First-principles data

Task: estimate the transition-state theory on r2SCAN+rVV10 result for the reaction NH2* + aniline → NHPh* + NH3 (surface group's replacement) on α-cristobalite SiO2(101) surface with 4.9 NH2/nm² (1.63 nm² cell) (remark: not checked against measurements; the surface is metastable, as it has a lower form).
Answer: log10(k/s⁻¹) from the adsorbed state at 100 °C -7.4, log10(k/s⁻¹) from the adsorbed state at 200 °C -3.3, log10(k/s⁻¹) from the adsorbed state at 300 °C -0.6 and log10(k/s⁻¹) from the adsorbed state at 400 °C 1.3

Task: estimate the transition-state theory on rev-vdW-DF2//r2SCAN+rVV10 result for the etch step *MoI2 + *I → MoI3(g) (the Mo is an adatom, and takes I from the terrace) on Mo(110) with 3.6 I/nm² on the terrace (1.12 nm² cell) (remark: not checked against measurements; a higher saddle may lie on the way; another form of the site takes a further ligand with no barrier; the products lie above the transition state).
Answer: log10(k/s⁻¹) for barrier crossing at 25 °C 8.3, log10(k/s⁻¹) for barrier crossing at 250 °C 10.0 and log10(k/s⁻¹) for barrier crossing at 600 °C 10.9